{"compound": "a-Y27.7Ti10.2O62", "method": "r²SCAN", "remark": "a learned potential made the glass", "static dielectric constant ε_0": 22.2}
{"compound": "a-GeAsSeS (atomic ratio Ge:As:Se:S = 16:15:29:40)", "method": "r²SCAN", "remark": "a learned potential made the glass", "static dielectric constant ε_0": 6.96}